Simulation summary

r²SCAN on HSE06 geometries predicts that Bi on Hf's site in monoclinic HfO2 in P21/c (charge 0, spin 1/2, about C1 symmetry, nucleus: Bi with 7 O at 2.12 to 2.41 Å, part of the defect and with the most spin) (remark: this charge is never the stable one; the isotropic part lacks core polarization) has an isotropic hyperfine constant a_iso of bismuth-209 of 29143 MHz and an anisotropic ²⁰⁹Bi hyperfine constant b (A∥ = a + 2b) of 24.7 MHz.